DFT results

compound; system; functional; remark; result
clean NiAl(110); P atom (bonded to 3 H, and to Ni of the surface) of intact adsorbed PH3, surface coverage 1.08 nm⁻²; RPBE ΔSCF on r2SCAN+rVV10 geometries; its lab check passed, but had no case like this; core-level P 2p3/2 binding energy (from the Fermi level, calibrated to one measured line) 130.90 eV
Ir(111) (clean surface); "P atom (in ClP; bonded to Cl, and to 3 Ir of the surface) of reacted PCl3 (split into ClP (on Ir) and 2 × Cl (on Ir)), surface coverage 0.98 nm⁻²"; r2SCAN ΔSCF on r2SCAN+rVV10 geometries; "its lab check passed, but had no case like this; other products may be lower"; core-level P 2p3/2 binding energy (from the Fermi level, calibrated to one measured line) 130.10 eV
am-Al2O3 with a surface F concentration of 7.2 at./nm²; P atom (bonded to 3 H, and to Al of the surface) of intact adsorbed PH3, surface coverage 0.90 nm⁻²; HSE06 ΔSCF on r2SCAN+rVV10 geometries; "its lab check passed, but had no case like this; one small patch, and a learned potential made the glass; the surface is metastable, as it has a lower form"; core-level P 2p3/2 binding energy (from the vacuum level of the adsorbate-free surface, calibrated to one measured line) 138.46 eV
Cu(111) (clean surface); P atom (bonded to 3 Cl, and to Cu of the surface) of intact adsorbed PCl3, surface coverage 1.14 nm⁻²; r2SCAN ΔSCF on r2SCAN+rVV10 geometries; "its lab check passed, but had no case like this; at best metastable, as a reacted form is lower"; core-level P 2p3/2 binding energy (from the Fermi level, calibrated to one measured line) 132.39 eV